First-principles data

According to r2SCAN meta-GGA, a nearest-neighbor V(Ga)–B(Ga) pair in wurtzite gallium mononitride in P63mc, #186 (charge -1, C1 symmetry, local vibrational mode: the 2nd highest of 6 found about its light atoms) (remark: may lie within the host's longitudinal optical band) has a fractional contribution to the mode kinetic energy from a N atom in the neighbourhood of the defect of 0.33, a kinetic energy distribution (KED) fraction for the B atom in the defect of 0.20, a fraction of the mode's kinetic energy on one N atom 1.59 Å from the defect B atom of 0.07, a fraction of the mode's kinetic energy on one N atom 1.66 Å from the defect B atom of 0.07, a fraction of the mode's kinetic energy on one N atom 1.64 Å from the defect B atom of 0.04 and a fraction of the mode's kinetic energy on one N atom 1.68 Å from the defect B atom of 0.02.